DFT (PBEsol) gives VGa$_{2}$Al$_{8}$ in P-1, no. 2 a lowest optical-branch frequency at the BZ center (negative for an imaginary mode) of 90.22 1/cm.